Calculations on a C dopant on an O site in ordered Hf0.5Zr0.5O2 in Pc (O site, 1 Hf + 2 Zr neighbours at a mean 2.11 Å, net moment 1 μB at charge +1 and 0 μB at charge 0, metastable form at charge +1) with r²SCAN (remark: one charge is never the lowest (negative U); this method missed its lab check) yield a transition level above valence band (+1/0) of 2.25 eV and a transition level below conduction band (+1/0) of 2.21 eV.

Calculations on the Ge-Ge bond of the germanium cluster model GeH(GeH3)(OH)-GeH3 undergoing oxidation by H2O2 plus F⁻ in aqueous solution (3 more explicit waters, c(etchant) = 1 mol/L, etchant preassembled, oxidation in one step) with LC-ωPBE-D3(BJ)/SMD//B3LYP-D4 (remark: this method missed its lab check; the change with temperature is unreliable; ωB97M-V's barriers for Ge and SiGe are far above those from measured etch rates) yield a log10 of the Eyring rate per bond in s⁻¹ (80 °C, 1 mol/L of preassociated etchant) of -14.7.

With PBE0-D3(BJ)/SMD//B3LYP-D4, we obtain for Ge–Ge bond oxidation in GeH2(GeH3)-GeH3 (a germanium cluster model) by H2O2 in aqueous solution (c(etchant) = 1 mol dm⁻³, one-step oxidation, no extra explicit water molecules) (remark: this method missed its lab check; a closed shell was kept, though an open one is lower) a Gibbs energy of the transition state relative to the separated reactants (2 Ge-O bonds form, Ge-Ge breaks, O-O breaks and H transfer, 25 °C) of 158.0 kJ/mol.

Calculations on the band of the bend of SiH bonded to two Ge and Si (mixed with the twist of SiH2 bonded to C and Si; 3 modes per cell) at the reacting site after the step SiH3CH3(g) → SiH2CH3* + H* (at the two atoms of one dimer (bare Si and bare Si)) on clean Si0.5Ge0.5(001)-2×1 (2.5 nm² cell) with GGA-PBEsol (remark: not checked against measurements; the product may have lower forms) yield an infrared intensity (per cell, field normal to the surface) of 0.2 km/mol.